Simulation summary

| Compound | Space group | System | experiment | Functional | Remark | Result |
|---|---|---|---|---|---|---|
| trigonal W2TiMoTe8 | P3m1, #156 | uniaxial strain ∥ [1-100]: +0.8% | - | DFT-LDA | - | density of electronic states g(E) within roughly 0.4 eV on either side of the Fermi level 0.286 states/eV per atom |
| orthorhombic Sr2Co3O3S2 | Pbam, #55 | - | - | r2SCAN meta-GGA | not the ground state | density of electronic states g(E) within roughly 0.4 eV on either side of the Fermi level 0.379 states/eV per atom; near-EF spin polarization -32.29 %; largest on-site spin moment 2.323 μ_B |
| monoclinic Sc8Cd3Ag | C2/m, #12 | +2.25% [010]/[100] shear strain | - | mBEEF | - | density of electronic states g(E) within roughly 0.4 eV on either side of the Fermi level 1.298 states/eV per atom |
| orthorhombic LiCa5Hg5Sn | Imm2, #44 | lattice parameters set to LiCa5Zn5Sn values | - | DFT (PBEsol) | - | density of electronic states g(E) within roughly 0.4 eV on either side of the Fermi level 0.470 states/eV per atom |
| HfTiAsSb | P63mc | - | - | r²SCAN+rVV10 | - | density of electronic states g(E) within roughly 0.4 eV on either side of the Fermi level 0.634 states/eV per atom |
| monoclinic Ge5Se7 | C2/m, #12 | uniaxial strain ∥ [100]: +2% | - | DFT (PBEsol) | doubtful | density of electronic states g(E) within roughly 0.4 eV on either side of the Fermi level 0.358 states/eV per atom |
| hexagonal MnB2 | P6/mmm, #191 | - | ordered moment 2.6 μB (for Mn, 77 K) | r2SCAN meta-GGA | - | density of electronic states g(E) within roughly 0.4 eV on either side of the Fermi level 0.107 states/eV per atom; largest on-site spin moment 2.958 μ_B |
| monoclinic IrPtCo6Si4 | Pm, #6 | biaxial ε∥ = -1%, (001) plane | - | r2SCAN meta-GGA | - | density of electronic states g(E) within roughly 0.4 eV on either side of the Fermi level 0.544 states/eV per atom; near-EF spin polarization -31.13 %; largest on-site spin moment 1.222 μ_B |
| orthorhombic Au3Ag2Zn | Cmmm, #65 | uniaxial strain ∥ [100]: -1.5% | - | optPBE-vdW | - | density of electronic states g(E) within roughly 0.4 eV on either side of the Fermi level 0.276 states/eV per atom |
| monoclinic Ir4Mn | C2/m, #12 | P = 8 GPa | - | WC | - | density of electronic states g(E) within roughly 0.4 eV on either side of the Fermi level 0.916 states/eV per atom; largest on-site spin moment 2.007 μ_B |
| Ti6MoWFe4 | I4/mmm | - | - | mBEEF | - | density of electronic states g(E) within roughly 0.4 eV on either side of the Fermi level 0.619 states/eV per atom |
| orthorhombic InSb | Cmcm, #63 | P = 2 GPa | - | r2SCAN meta-GGA | - | density of electronic states g(E) within roughly 0.4 eV on either side of the Fermi level 0.328 states/eV per atom |
| monoclinic GaAs5 | Cc, #9 | P = 6 GPa | - | r²SCAN+D3(BJ) | - | density of electronic states g(E) within roughly 0.4 eV on either side of the Fermi level 0.279 states/eV per atom |
| SnMo3Se2Te6 | P3m1 | - | - | r²SCAN+rVV10 | - | density of electronic states g(E) within roughly 0.4 eV on either side of the Fermi level 0.208 states/eV per atom |
| tetragonal NbMo2O6 | P4_2/mnm, #136 | - | - | r2SCAN meta-GGA | - | density of electronic states g(E) within roughly 0.4 eV on either side of the Fermi level 0.336 states/eV per atom |
| SrLi2Y3S6 | C2/m | - | - | r²SCAN+SOC | - | density of electronic states g(E) within roughly 0.4 eV on either side of the Fermi level 0.235 states/eV per atom |